Computed values

Pt2ScY [P4/mmm, #123] by optB88-vdW => density of states N(E) averaged over approximately EF ± 0.2 eV 0.617 states/eV per atom, avg. Fermi velocity vF 6.213 10⁵ m/s
Cu2NiPt [P4/mmm, #123] by PBEsol+SOC => density of states N(E) averaged over approximately EF ± 0.2 eV 1.213 states/eV per atom
Ag2Pt5 [I4/mmm, #139] by vdW-DF2 => density of states N(E) averaged over approximately EF ± 0.2 eV 1.213 states/eV per atom
La2PtRu3 [R-3m, #166] by GGA-PBEsol => density of states N(E) averaged over approximately EF ± 0.2 eV 0.726 states/eV per atom
YAgAu2 [I4/mmm] by r2SCAN+SOC => density of states N(E) averaged over approximately EF ± 0.2 eV 0.443 states/eV per atom, avg. Fermi velocity vF 7.536 10⁵ m/s
AlGaNi2 [P4/mmm, #123] by GGA-PBEsol => density of states N(E) averaged over approximately EF ± 0.2 eV 0.404 states/eV per atom, avg. Fermi velocity vF 7.011 10⁵ m/s, G_VRH 63.69 GPa, Hill-averaged Young's modulus 170.5 GPa, C11 211.7 GPa, C12 157.7 GPa
NSnY2 [R-3m, #166] by BEEF-vdW => density of states N(E) averaged over approximately EF ± 0.2 eV 0.292 states/eV per atom, avg. Fermi velocity vF 5.877 10⁵ m/s
MgPd5P [P4/mmm] by optB86b-vdW => density of states N(E) averaged over approximately EF ± 0.2 eV 0.349 states/eV per atom
AlTiY [P4/nmm, #129] by HSE12s+SOC => density of states N(E) averaged over approximately EF ± 0.2 eV 0.782 states/eV per atom
Nb5Ti [C2/m, #12] by HSE06 hybrid DFT => density of states N(E) averaged over approximately EF ± 0.2 eV 1.127 states/eV per atom
CaYGe2 [Amm2], on the lattice of CaYSi2 by TPSS => density of states N(E) averaged over approximately EF ± 0.2 eV 0.529 states/eV per atom, avg. Fermi velocity vF 3.791 10⁵ m/s
NbRuSi [P4/nmm, #129], on the lattice of NbCoSi by HSE06 hybrid DFT => density of states N(E) averaged over approximately EF ± 0.2 eV 0.505 states/eV per atom
S4Se2V3 [P3m1, #156] by r2SCAN+D3(BJ) => density of states N(E) averaged over approximately EF ± 0.2 eV 0.445 states/eV per atom, spin polarization ratio near the Fermi energy 79.79 %, largest on-site spin moment 1.176 μ_B
Pd2Sc3Zn3 [P-62m, #189] by GGA-PBEsol => density of states N(E) averaged over approximately EF ± 0.2 eV 0.638 states/eV per atom, G_VRH 34.16 GPa, Hill-averaged Young's modulus 91.53 GPa, C11 141.0 GPa, C12 77.03 GPa, C13 74.85 GPa
AlInLa2 [P4/mmm, #123] by HSE06 hybrid DFT => density of states N(E) averaged over approximately EF ± 0.2 eV 0.331 states/eV per atom, avg. Fermi velocity vF 4.552 10⁵ m/s
CSn7 [Pm, #6] by r2SCAN meta-GGA => density of states N(E) averaged over approximately EF ± 0.2 eV 0.195 states/eV per atom
Al5Pt2Rh3 [P4/mmm, #123] by WC => density of states N(E) averaged over approximately EF ± 0.2 eV 0.415 states/eV per atom
FeSi2 [Fm-3m, #225] by GGA-PBEsol => density of states N(E) averaged over approximately EF ± 0.2 eV 0.863 states/eV per atom, avg. Fermi velocity vF 4.117 10⁵ m/s
Cd4SnTe5 [R-3m, #166], on the lattice of Pb4SnTe5 by r2SCAN meta-GGA => density of states N(E) averaged over approximately EF ± 0.2 eV 0.201 states/eV per atom
AuNi2Zn [I-4m2], on the lattice of AuCu2Zn by GGA-PBEsol => density of states N(E) averaged over approximately EF ± 0.2 eV 1.195 states/eV per atom, avg. Fermi velocity vF 2.271 10⁵ m/s, largest on-site spin moment 0.000 μ_B
CInTiW [P-6m2, #187] by HSE06 hybrid DFT => density of states N(E) averaged over approximately EF ± 0.2 eV 0.366 states/eV per atom
PdRh2Zn3 [P4/mmm, #123], at 12 GPa by optB86b-vdW => density of states N(E) averaged over approximately EF ± 0.2 eV 0.385 states/eV per atom
AlRu [P4mm, #99] by AM05 => density of states N(E) averaged over approximately EF ± 0.2 eV 0.726 states/eV per atom
Si4Ti3W3 [Amm2, #38] by AM05 => density of states N(E) averaged over approximately EF ± 0.2 eV 0.650 states/eV per atom
A15 AuTa3 [Pm-3n, #223], +1% uniaxial strain along [001], other dimensions held by LAK => density of states N(E) averaged over approximately EF ± 0.2 eV 1.233 states/eV per atom
C2Hf3In2Zr [P3m1, #156] by BLYP => density of states N(E) averaged over approximately EF ± 0.2 eV 0.281 states/eV per atom
GaInTe2 [P4/mmm, #123], at 6 GPa by HSEsol => density of states N(E) averaged over approximately EF ± 0.2 eV 0.356 states/eV per atom
CoPt3 [Pm-3m, #221], +3% biaxial strain in the (001) plane, other dimensions held by DFT-LDA => density of states N(E) averaged over approximately EF ± 0.2 eV 1.606 states/eV per atom, avg. Fermi velocity vF 2.731 10⁵ m/s, spin polarization ratio near the Fermi energy -46.00 %, largest on-site spin moment 2.092 μ_B; vs expt.: unstrained CoPt3 (L1_2 ordered, Pm-3m): ordered moment 1.64 μB (for Co, bulk, chemically ordered, polarized neutron scattering)
Cu2TaW [P-6m2, #187] by r2SCAN+SOC => density of states N(E) averaged over approximately EF ± 0.2 eV 0.663 states/eV per atom, avg. Fermi velocity vF 4.426 10⁵ m/s
TiZrGe [P4/nmm] by MS0 (remark: doubtful: the average over energy may be far from the value at the Fermi level itself, and can even change the other way) => density of states N(E) averaged over approximately EF ± 0.2 eV 0.759 states/eV per atom
GePdSiV [Pmn21, #31] by r2SCAN+D3(BJ)-ATM => density of states N(E) averaged over approximately EF ± 0.2 eV 0.703 states/eV per atom
AuCoSn4 [P4/mmm, #123] by HSE06 hybrid DFT => density of states N(E) averaged over approximately EF ± 0.2 eV 0.429 states/eV per atom, G_VRH 23.03 GPa, Hill-averaged Young's modulus 63.44 GPa, C11 123.9 GPa, C12 65.91 GPa, C13 69.34 GPa